Computed values

optPBE-vdW gives Fe5Co4Ni in P4/m a near-Fermi-level density of states (DOS, window half-width ≈ 0.2 eV) of 0.994 states/eV per atom, a spin polarisation in the vicinity of the Fermi level of -72.44 % and a largest single-site spin moment (m_max) of 2.664 μ_B.